Computed values

DD-r2SCAN predicts that substitutional Cu on the Hf site (CuHf) in monoclinic hafnium(IV) oxide (#14) (spin magnetic moments of 1 and 2 μB in charge states 0 and -1, respectively, metastable in charge state 0) (remark: the same atoms are lower as another defect; may be a broken-symmetry spin state; the spin is unsure; such values missed their lab check) has an E_em for electron capture at q = 0 (vertical, if radiative) of 4.18 eV.
DFT (r2SCAN) predicts that Ca3Pd (#62) (r²SCAN geometry, c < a < b setting) has a mean Fermi velocity v_F of 4.12 ×10⁵ m/s.